First-principles data

GaBP2 in R3m, #160, point defect In_Ga, on 1 of 7 sublattice sites by HSE06@PBE (remark: doubtful) → theoretical maximum bandgap in the neighbourhood of the Fermi energy 1.123 eV, theoretical E_gap (HOMO-LUMO) 1.123 eV